We ran r²SCAN on Ga on As's site next to Se on As's site in zinc-blende GaAs (space group F-43m) (charge -1) and found that its Bader atomic charge at a single Ga site (distance to defect centre: 1.5 Å) is 0.47 e, its Bader atomic charge at a single Ga site (distance to defect centre: 2.0 Å) is -0.05 e, its mean Bader charge on 2 Ga atoms at 3.1 Å from the defect centre is 0.45 e, its mean Bader charge on 2 Ga atoms at 3.2 Å from the defect centre is 0.71 e, its Bader atomic charge at a single As site (distance to defect centre: 3.5 Å) is -0.66 e and its Bader atomic charge at a single Ga site (distance to defect centre: 4.2 Å) is 0.44 e.